PET-OMAD-S (machine-learned potential) predicts that Mg2CdHgTeSe3 [P1] has a bulk modulus of 44 GPa.
SevenNet-0 (machine-learned potential) predicts that tetragonal Ti3RhZn2 [P4mm, No. 99] has a bulk modulus of 120 GPa.
DFT (r2SCAN) gives monoclinic Na3LiMn2Br4Cl4 [Pm, No. 6] a bulk modulus of 19 GPa.
PET-OMat-S (machine-learned potential) gives cubic Cu6BiPS8 [F-43m, No. 216] a bulk modulus of 66 GPa.
MACE-MPA-0 (machine-learned potential) gives monoclinic Ti6As2O [C2/m, No. 12] a bulk modulus of 153 GPa.
MACE-MPA-0 (machine-learned potential) gives cubic Cu4PdO8 [F-43m, No. 216] a bulk modulus of 118 GPa.
PET-OMAD-S (machine-learned potential) predicts that Sr2AuN [R-3m] has a bulk modulus of 48 GPa.
PET-OMAD-S+D3(BJ) (machine-learned potential) predicts that triclinic Al3In3PAs5 [P1, No. 1] has a bulk modulus of 67 GPa.